DFT results

compound  space group  method  shortest In–X distance (X in the first shell) [Å]  longest In–X distance (X = first-shell neighbor) [Å]
In$_3$Ga$_2$AlP$_6$  Pm, #6  r²SCAN  2.521  2.571
In$_2$Ga$_2$BAs$_5$  Cm, #8  HSE  2.572  2.635